{"compound": "Mo(CH2CHCHCH2)3(ads) → Mo(CH2CHCHCH2)2(CH2CHCCH2)(ads) + H(ads) on Mo(110) at a CO precoverage of 9.1 nm⁻²", "system": "surface cell area 1.75 nm²", "method": "harmonic transition-state theory on rev-vdW-DF2", "remark": "this method missed its lab check on clean surfaces' barriers; any barrier to entering the layer is left out; may be too fast, as any rise to the separated fragments isn't counted", "log10 of the reactive sticking coefficient at 300 °C, neglecting site blocking by the layer": -4.0}
{"compound": "elementary step (CH3)2NNH2* → CH3N(CH2)NH2* + H* on EtCp-covered Rh(111) (1.9 EtCp nm⁻²)", "system": "surface cell area 1.57 nm²", "method": "harmonic transition-state theory on RPBE//rev-vdW-DF2", "remark": "any barrier to entering the layer is left out; may be too fast, as any rise to the separated fragments isn't counted", "log10 of the reactive sticking coefficient at 300 °C, neglecting site blocking by the layer": -13.7}
{"compound": "H2O* → OH* + H* on Ru(10-15) at a p-cymene precoverage of 0.6 nm⁻²", "system": "1.69 nm² cell, cymene: p-cymene", "method": "harmonic transition-state theory on rev-vdW-DF2", "remark": "this method missed its lab check on clean surfaces' barriers; the search may have missed a lower arrangement of the layer; any barrier to entering the layer is left out", "log10 of the reactive sticking coefficient at 300 °C, neglecting site blocking by the layer": -0.5}
{"compound": "reaction Al(CH3CH(CH2)CH3)3* → Al(CH3CH(CH2)CH3)2* + CH3CH(CH2)CH3* on Al/Ni-terminated NiAl(110) precovered with 1.2 iPr-amd per nm²", "system": "1.64 nm² cell, iPr-amd: N,N'-diisopropylacetamidinate", "method": "harmonic transition-state theory on optB88-vdW//rev-vdW-DF2", "remark": "the same calculation in rev-vdW-DF2 missed its lab check on clean surfaces' barriers; getting through the layer probably has a higher barrier; may be too fast, as any rise to the separated fragments isn't counted", "log10 of the reactive sticking coefficient at 300 °C, neglecting site blocking by the layer": -3.5}
{"compound": "the reaction Ir(MeCp)(cod)* → Ir(cyclo[CCH2CH2CHCHCH2CH2CH])(MeCp)* + H* on Ir(111) precovered with 3.7 N per nm²", "system": "1.61 nm² cell, cod: 1,5-cyclooctadiene", "method": "harmonic transition-state theory on optB88-vdW//rev-vdW-DF2", "remark": "the same calculation in rev-vdW-DF2 missed its lab check on clean surfaces' barriers; any barrier to entering the layer is left out", "log10 of the reactive sticking coefficient at 300 °C, neglecting site blocking by the layer": 0.0}
{"compound": "the reaction Si3H8* → SiH3SiH2SiH2* + H* on Si-terminated IrSi(011) (axes b < a < c) precovered with 2.5 CH2CHCH2 per nm²", "system": "1.57 nm² cell", "method": "harmonic transition-state theory on optB88-vdW//rev-vdW-DF2", "remark": "the same calculation in rev-vdW-DF2 missed its lab check on clean surfaces' barriers; the saddle has no imaginary mode on a rigid slab; the layer rearranges into a higher form than its reference, and a lower one may exist; any barrier to entering the layer is left out; the saddle is mainly another motion than the bond's breaking", "log10 of the reactive sticking coefficient at 300 °C, neglecting site blocking by the layer": -3.5}